Compound	Symmetry	Case	Method	Remark	Result
triclinic lithium silver manganese chloride Li2AgMnCl6	P1	-	PET-OMat-S (machine-learned potential)	-	bulk modulus 19 GPa
rhombohedral ruthenium silver bismuth oxide RuAgBi2O6	R3	neutral F_i, pure-element reservoirs, 30-atom supercell	r²SCAN	-	formation energy -1.24 eV
H4AlInCl10	P1	-	DFT-LDA	-	electron effective mass 1.27 m_e
monoclinic In2Al2N3P	Pm	-	r2SCAN+SOC	-	calculated gap between filled and empty levels 0.000 eV
ZrSHCl	R3m	-	DFT-LDA	-	hole mass (harmonic mean over directions) 0.818 m_e
monoclinic Pt-Pd-Zn compound PtPdZn4(110) surface	C2/m	13.4 Å thick film	optB86b-vdW	-	calculated band gap 0.00 eV
monoclinic Fe-Pt-Co-Mn compound FePtCo2Mn8	Pm	-	PET-OMat-S (machine-learned potential)	-	transverse speed of sound in a polycrystal 3.022 km/s; elastic Debye temperature 424.4 K
rhombohedral Ga3Al2P3Sb2(11-20) surface	R3m	4.0 Å thick film	HSE	-	electron affinity 3.44 eV
Ag3Al4	R-3m	(11-20) surface, 4.4 Å film	GGA-PBEsol	doubtful: the cells may differ in a second way, such as a distortion that only some of them made, so their differences needn't come from the stated change	surface energy 1.08 J/m2
monoclinic Au (gold)	C2/m	Pt_Au (site 2 of 2), 1-in-27 replacement	r²SCAN	-	substitution energy 0.09 eV
2H ε-gallium(II) selenide	-	Be_Se (site 1 of 2), 1-in-16 replacement	r2SCAN+D3(BJ)	doubtful	substitution energy 4.33 eV
trigonal Ru-Ni-Cu compound RuNiCu	P3m1	neutral Ni_Cu, 27-atom simulation cell	HSE	-	density of states within about 0.4 eV of the Fermi level 0.735 states/eV per atom